| Compound | Symmetry | System | Theory | Remark | Formation enthalpy [eV] |
|---|---|---|---|---|---|
| CrSiTe3 | R-3, rhombohedral | Cr_i[0] defect, 30-atom cell, from the pure elements | r2SCAN+rVV10 | doubtful: it includes the strain energy of another functional's geometry | 0.52 |
| LiBiF6 (lithium bismuth fluoride) | R-3, rhombohedral | Li_i[0] defect, 32-atom cell, from the pure elements | SevenNet-0 (machine-learned potential) | - | -5.10 |
| Nb2VCN2 | I4/mmm, tetragonal | Vac_C[0] defect, 30-atom cell, from the pure elements | r2SCAN+rVV10 | doubtful: it includes the strain energy of another functional's geometry | -0.03 |
| MgZn4O5 | Cm | neutral Zn vacancy (site 4 of 4), 30-atom cell, from the pure elements | DFT-LDA | doubtful: it includes the strain energy of another functional's geometry | 6.36 |
| NaCl-type InTe | - | In_Te[0] defect, 32-atom cell, In-rich | GGA-PBEsol | - | 0.15 |
| WGeSi | C2/m | neutral W vacancy, 36-atom cell, from the pure elements | GGA-PBE | doubtful: it includes the strain energy of another functional's geometry | 1.95 |
| beta-Ge3N4 | P6_3/m, hexagonal | V_N[0] defect (site 2 of 2), 28-atom cell, Ge-rich | BLYP+D3 | doubtful: it includes the strain energy of another functional's geometry | 2.47 |
| GaAlNP | P3m1 | neutral P vacancy, 36-atom cell, from the pure elements | SevenNet-l3i5 (machine-learned potential) | - | 1.74 |
| PdNiSi2 (palladium nickel silicide) | Pmn2_1, orthorhombic | V_Si[0] defect (site 2 of 2), 32-atom cell, from the pure elements | r2SCAN meta-GGA | doubtful: it includes the strain energy of another functional's geometry | 1.25 |
| PbTe (lead telluride) | I4/mmm, tetragonal | V_Pb[0] defect, under +1% of biaxial strain in the (001) plane, 32-atom cell, Pb-rich | DFT-LDA | doubtful | 2.12 |
| CuPt-ordered InAlP2 | R3m, rhombohedral | V_P[0] defect (next to 1 Al and 3 In), 28-atom cell, from the pure elements | PW91 | doubtful: it includes the strain energy of another functional's geometry | 2.23 |
| Si5C4Ge | Cm, monoclinic | V_Si[0] defect (site 5 of 5), 30-atom cell, from the pure elements | GGA-PBEsol | - | 0.28 |
| CoPdTe4 | P2/m | neutral Pd vacancy, 24-atom cell, from the pure elements | DFT-LDA | - | 1.65 |
| ScGeBiTe4 | - | Bi_Sc[0] defect in a sheet, 28-atom cell, from the pure elements | DFT-LDA | doubtful: it includes the strain energy of another functional's geometry | 2.39 |
| WMoS4 (tungsten molybdenum sulfide) | Pmma, orthorhombic | V_S[0] defect (next to 1 Mo and 2 W), 24-atom cell, from the pure elements | GGA-PBEsol | doubtful: it includes the strain energy of another functional's geometry | 3.54 |
| triclinic CaGe2O5 | - | V_O[0] defect (site 2 of 5), 32-atom cell, from the pure elements | GGA-PBE | - | 3.39 |
| SnSiGe2 | R3m | neutral Ge-on-Si antisite (site 1 of 2), 32-atom cell, from the pure elements | PET-OMat-S (machine-learned potential) | - | -0.16 |
| BiMn2SbO6 | R3, rhombohedral | Sb_Mn[0] defect (site 2 of 2), 30-atom cell, from the pure elements | GGA-PBEsol | - | 2.74 |
| HfZrC2 (hafnium zirconium carbide) | R-3m, rhombohedral | Hf_Zr[0] defect, 28-atom cell, from the pure elements | WC | doubtful: it includes the strain energy of another functional's geometry | -0.12 |
| ScPb2TaO6 | Amm2 | neutral Pb vacancy, 30-atom cell, from the pure elements | GGA-PBE | doubtful: it includes the strain energy of another functional's geometry | 4.11 |
| Sc3In2N5 (scandium indium nitride) | R-3m, rhombohedral | V_Sc[0] defect (site 2 of 2), 30-atom cell, from the pure elements | MACE-MPA-0+D3(BJ) (machine-learned potential) | - | 7.00 |
| Bi2InSbTe6 | - | Sb_Te[0] defect (next to 1 Bi and 2 In) in a sheet, 20-atom cell, from the pure elements | PET-OMat-S (machine-learned potential) | - | 1.02 |
| TaVN2 (tantalum vanadium nitride) | P3, trigonal | Vac_V[0] defect (site 2 of 3), 36-atom cell, from the pure elements | MACE-MPA-0 (machine-learned potential) | - | 2.74 |
| WMo2CrN4 (tungsten molybdenum chromium nitride) | P3m1, trigonal | V_Mo[0] defect (site 2 of 2), 32-atom cell, from the pure elements | GGA-PBE | doubtful | 0.28 |
| In5AlN6 (indium aluminum nitride) | P3m1, trigonal | Al_In[0] defect (site 2 of 5), 36-atom cell, from the pure elements | PET-OMat-S+D3(BJ) (machine-learned potential) | - | -2.79 |
| PtTe | R-3m | neutral Te-on-Pt antisite, 28-atom cell, Pt-rich | GGA-PBE | doubtful: it includes the strain energy of another functional's geometry | 1.82 |
| α-WO3 | P4/nmm, tetragonal | Cu_i[0] defect, 32-atom cell, O-rich | GGA-PBEsol | - | 1.54 |
| Sr2FeH6 | Fm-3m | neutral H vacancy, 36-atom cell, from the pure elements | GGA-PBEsol | doubtful: it includes the strain energy of another functional's geometry | 1.86 |
| CuCr2S4 (copper chromium sulfide) | I4_1/amd, tetragonal | Cu_Cr[0] defect, 28-atom cell, from the pure elements | GGA-PBEsol | - | 2.02 |
| Ge9Si7 | Pm, monoclinic | V_Ge[0] defect (site 5 of 9), 32-atom cell, Ge-rich | GGA-PBEsol | doubtful | 2.28 |
| MgAl2 | Fd-3m | neutral Al vacancy, 48-atom cell, Mg-rich | GGA-PBEsol | - | 0.68 |
| InGa3Sb4 (indium gallium antimonide) | P-4m2, tetragonal | Ga_In[0] defect, 32-atom cell, from the pure elements | revPBE+D3(BJ) | doubtful: it includes the strain energy of another functional's geometry | -0.15 |